DFT results

Formula & Space group & Method & Bulk modulus [GPa] & lab value \\
\hline
NbSiC2 & R3m, no. 160 & PET-OMat-S (machine-learned potential) & 184 & - \\
ordered Cd0.5Zn0.5S0.25Se0.75 & Pm, no. 6 & Stillinger-Weber (force field) & 65 & - \\
Al2AsPO8 & I-4, no. 82 & MACE-MPA-0+D3(BJ) (machine-learned potential) & 19 & - \\
Sc2BiAlO6 & R3, no. 146 & SevenNet-0 (machine-learned potential) & 152 & - \\
In3Ga2Al3P3N5 & Cm & PET-OMat-S (machine-learned potential) & 106 & - \\
ScTaRuFe & P4mm, no. 99 & SevenNet-l3i5 (machine-learned potential) & 137 & - \\
InAl2PAs2 & I-4m2, no. 119 & PBEsol & 71 & - \\
ordered Hg0.5Zn0.5S0.5Se0.5 & P3m1, no. 156 & PET-OMAD-S+D3(BJ) (machine-learned potential) & 65 & - \\
BiVO4 & P4/nbm & PBEsol & 134 & BiVO4 (C2/c): bulk modulus = 150 GPa \\
Zr4Co4Bi3Sb & P-43m, no. 215 & PET-OMat-S (machine-learned potential) & 117 & - \\
Al2InGa3N6 & P31m, no. 157 & PET-MAD-S 1.6 (machine-learned potential) & 186 & - \\
SnSi4CGe4 & Imm2 & PBE & 78 & - \\
Na4MgTe2Cl2 & I4/mmm, no. 139 & LDA & 33 & - \\
Co3NiAl4 & Im-3m, no. 229 & MEAM (force field) & 166 & - \\
Ge3SSeTe & Cm & PET-OMAD-S (machine-learned potential) & 42 & - \\
ordered Al0.5In0.5N & P-4m2, no. 115 & PBEsol & 168 & - \\
ordered GeS0.25Te0.75 & Cm, no. 8 & PET-MAD-S 1.6 (machine-learned potential) & 31 & - \\
ordered Ta0.5Nb0.5As0.5P0.5 & Imm2, no. 44 & PET-OMAD-S (machine-learned potential) & 180 & - \\
TaFe3 & Fm-3m, no. 225 & EAM (force field) & 219 & - \\
Cu & Fm-3m & r²SCAN & 163 & bulk modulus = 137 GPa (fcc, 298 K) \\
ordered Mg0.5Zn0.5GeO3 & Cm, no. 8 & rigid-ion Morse (force field) & 124 & - \\
La4Mn2FeCoSn4 & I-42m & MACE-MPA-0 (machine-learned potential) & 52 & - \\
BaSrHfTiO6 & Pmmm & MACE-MPA-0+D3(BJ) (machine-learned potential) & 172 & - \\
ordered In0.5Ga0.5Se0.5Te0.5 & P3m1, no. 156 & LDA & 29 & - \\
ordered BiSbSe0.5S0.5Te2 & Cm, no. 8 & PET-OMAD-S (machine-learned potential) & 27 & - \\
ZrSnGe2O8 & P-1 & r²SCAN & 249 & - \\
Fe2CoNi & Pmmm & SevenNet-0 (machine-learned potential) & 164 & - \\
TaNb2V3N6 & P31m & PET-MAD-S 1.6 (machine-learned potential) & 232 & - \\
Sr3Si6N2O12 & P-3, no. 147 & MACE-MPA-0+D3(BJ) (machine-learned potential) & 73 & - \\
MgZn5O6 & Cm, no. 8 & SevenNet-l3i5 (machine-learned potential) & 128 & - \\
AlScO3 & R32, no. 155 & SevenNet-l3i5 (machine-learned potential) & 196 & AlScO3 (orthorhombic perovskite, Pnma): bulk modulus = 232 GPa (298 K) \\
MgZnO2 & Cmmm & PBEsol & 121 & - \\